When FeAu (P4/nmm) is calculated with AM05 (remark: doubtful: it includes the strain energy of another functional's geometry), the E_f is 0.1 eV atom⁻¹.
When Ca₂Pd₄SiGeP₂ (Amm2) is calculated with vdW-DF-cx (remark: doubtful: it includes the strain energy of another functional's geometry), the E_f is -0.8 eV atom⁻¹.
We ran HSE06 on Cr2InGaO8 (Imm2) and found that its E_f is -1.4 eV atom⁻¹.
When PdMn₇ (Fm-3m) is calculated with r²SCAN (remark: doubtful), the E_f is 0.0 eV atom⁻¹.
We ran optB88-vdW on KAuC2 (P42/mmc) and found that its E_f is 0.1 eV atom⁻¹.
When ordered Hg₀.₇₅Cd₀.₂₅S (P-43m) is calculated with r²SCAN, the E_f is -0.4 eV atom⁻¹.
We ran BLYP on Ti₄CdC₂P (P-6m2) and found that its E_f is -0.8 eV atom⁻¹.
We ran r²SCAN+D3(BJ) on ZrP₂O₆F₂ (P-3m1) and found that its E_f is -3.0 eV atom⁻¹.
We ran PBEsol on ScGaF6 (Fm-3m) and found that its E_f is -3.3 eV atom⁻¹.
We ran LDA on In₅GaAsP₃Sb₂ (P1) and found that its E_f is -0.2 eV atom⁻¹.
We ran optB88-vdW on HfTiMoPd (P4mm) and found that its E_f is -0.5 eV atom⁻¹.
We ran HSE06 on FeGe2 (P42/mnm) and found that its E_f is 0.3 eV atom⁻¹.
When Fe2Ni (Fd-3m) is calculated with PBEsol, the E_f is 0.2 eV atom⁻¹.
We ran optB88-vdW on WMo₂S₂Se₄ (Cm) and found that its E_f is -0.8 eV atom⁻¹.
We ran MACE-MPA-0+D3(BJ) (machine-learned potential) on Sb2SSe2 (C2/m) (remark: doubtful: it relaxed to a cell whose proportions differ from the given one's by over 8%) and found that its E_f is -0.3 eV atom⁻¹.
We ran MS-PBEl on Cs₂TeN₂ (R-3m) and found that its E_f is -0.6 eV atom⁻¹.
When Lu3InS6 (R3) is calculated with WC, the E_f is -1.7 eV atom⁻¹.
We ran LDA on YRhPO (P4/nmm) (remark: doubtful: it includes the strain energy of another functional's geometry) and found that its E_f is -2.3 eV atom⁻¹.
We ran r²SCAN on Lu₂ZnC (P6₃/mmc) and found that its E_f is -0.4 eV atom⁻¹.
We ran rev-vdW-DF2 on NbTiSi2 (Amm2) and found that its E_f is -0.7 eV atom⁻¹.
When GaAl3B2As6 (P3m1) is calculated with PBEsol, the E_f is -0.1 eV atom⁻¹.
We ran LAK on ScWN₃ (Pm) (remark: doubtful: it includes the strain energy of another functional's geometry) and found that its E_f is -1.1 eV atom⁻¹.
When LiTl₄F₅ (I4/m) is calculated with SevenNet-0+D3(BJ) (machine-learned potential), the E_f is -2.0 eV atom⁻¹.
When LiGaSTe (I2₁2₁2₁) is calculated with r²SCAN-L, the E_f is -0.9 eV atom⁻¹.
When CsLaSSe (R3m) is calculated with RPA@r²SCAN, the E_f is -2.1 eV atom⁻¹.
When Ru4GeSi (P4/mmm) is calculated with HSE06, the E_f is 0.1 eV atom⁻¹.
When CaBi₂TiO₆ (R3) is calculated with MS1, the E_f is -2.2 eV atom⁻¹.
When zinc germanate (Pbam) is calculated with r²SCAN, the E_f is -1.7 eV atom⁻¹.
We ran PBEsol on KCa2InI6 (R3) and found that its E_f is -1.5 eV atom⁻¹.
When CdAsP (I2₁2₁2₁) is calculated with vdW-DF3-opt1 (remark: doubtful: it includes the strain energy of another functional's geometry), the E_f is -0.1 eV atom⁻¹.
When Mg₃Ti₄Al (P4/mmm) is calculated with rSCAN, the E_f is 0.1 eV atom⁻¹.
When TiNbC (R-3m) is calculated with HSE06, the E_f is -0.7 eV atom⁻¹.